Simulation summary

Calculations on Ca1 F6 Mg2 [C2/m] with DD-r²SCANH yield an excess of the least direct gap over the band gap by DD-r2SCANH of 0.00 eV.
Calculations on O12 W1 Y6 [R-3] with DD-r²SCANH with spin-orbit coupling yield an excess of the least direct gap over the band gap by DD-r2SCANH of 0.06 eV.
With DD-r²SCANH with spin-orbit coupling, we obtain for Hg1 Mg1 S4 Zn2 [I-4] an excess of the least direct gap over the band gap by DD-r2SCANH of 0.00 eV.
With DD-r²SCANH with spin-orbit coupling, we obtain for Ba1 O6 Te2 [Cmcm] an excess of the least direct gap over the band gap by DD-r2SCANH of 0.64 eV.
Calculations on Al1 Ga3 P4 [P-43m] with DD-r²SCANH with spin-orbit coupling yield an excess of the least direct gap over the band gap by DD-r2SCANH of 0.04 eV.
Calculations on InAl2P3 [Cc] with DD-r²SCANH with spin-orbit coupling yield an excess of the least direct gap over the band gap by DD-r2SCANH of 0.21 eV.
With DD-r²SCANH, we obtain for wurtzite MgS [P6_3mc] an excess of the least direct gap over the band gap by DD-r2SCANH of 0.00 eV.